Calculated properties

ReHfSe₄ (Cmmm, orthorhombic) | PET-OMat-S (machine-learned potential) | V/N: 24.1 Å³ per atom